DFT results

HSE06 hybrid DFT predicts that Hf₂RuZn (space group P4/mmm) has a ΔH_f of -0.57 eV atom⁻¹.